r2SCAN+SOC run on RbAlBr₆ in P1 finished: r2SCAN+SOC band gap = 2.41 eV
r2SCAN+SOC run on MgGeSe₂ in P3̄m1 finished: r2SCAN+SOC band gap = 1.11 eV
r2SCAN+SOC run on C₁₂H₂₈O₄P₂PtS₄ in P1̄ finished: r2SCAN+SOC band gap = 2.64 eV
r2SCAN+SOC run on BiMoO4F in P21/c finished: r2SCAN+SOC band gap = 3.07 eV